Calculated properties

Al2In6N3As5 (R3m, #160) by r²SCAN → average volume per atom 21.8 Å^3/atom
AgNi3Ir4 (P-4m2, #115), on the lattice of Co4Ni3Ag by r²SCAN → electronic density of states near the Fermi level (within about 0.2 eV) 0.894 states/eV per atom
alpha-TeO2 (P41212), +3% biaxial strain in the (001) plane by HSE06 → photon energy at which the absorption coefficient reaches 10 μm⁻¹ 4.557 eV, reflectance (589 nm) 12.98 %, real part of the complex refractive index at 589 nm 2.126, optical extinction coefficient at a wavelength of 589 nm 0.000 [lab value: unstrained TeO2 (P41212): refractive index 2.37 (single crystal)]
In4AlP3As2 (Imm2) by PET-OMAD-S (machine-learned potential) (remark: without LO-TO splitting) → highest phonon wavenumber at q = 0 (without LO–TO splitting) 401 cm-1
Sb2Ga2Se3Te3 (R3m, #160) by rev-vdW-DF2 → E_form -0.24 eV/atom
Pt2PdCo3 (P3m1) by SevenNet-l3i5 (machine-learned potential) → polycrystalline shear modulus in the Voigt-Reuss-Hill approximation 34.66 GPa, Hill Young's modulus E_H 98.15 GPa, c11 295.1 GPa, c12 171.4 GPa, c13 151.3 GPa, c33 235.6 GPa
tetragonal perovskite NbKO3, +5.4% shear strain between [110] and [001] by r²SCAN (remark: doubtful: the cells may differ in a second way, such as a distortion that only some of them made, so their differences needn't come from the stated change) → effective mass of electrons 0.56 mₑ
HfFe4Pt (F-43m), spins parallel by BEEF-vdW → electronic density of states near the Fermi level (within about 0.2 eV) 0.935 states/eV per atom, spin polarization near the Fermi level -34.93 %, largest local magnetic moment (spin contribution) 2.215 Bohr magnetons
ScIn2Ga2N5 (R3m) by PET-OMat-S (machine-learned potential) → E_form -0.46 eV/atom
Pt2Al3 (P-3m1), -2.4% uniaxial strain along [0001] by rMS-RPBEl → calculated electronic band gap 0.00 eV
Au5La (P6/mmm, #191) by PET-OMat-S (machine-learned potential) → K_0 105 GPa
GaZnTi (P63/mmc, #194) by HSE12s → average volume per atom 15.2 Å^3/atom